{"formula": "In3Al2GaP5As", "sg": "P1", "xc": "PET-OMAD-S (machine-learned potential)", "mixing enthalpy with respect to Cm In3Ga3P5As and Cm In3Al3P5As [meV per atom]": 1.335}
{"formula": "In6Al5GaP10As2", "sg": "P1", "xc": "LDA", "remark": "doubtful: it includes the strain energy of another functional's geometry", "mixing enthalpy with respect to Cm In3Ga3P5As and Cm In3Al3P5As [meV per atom]": 0.714}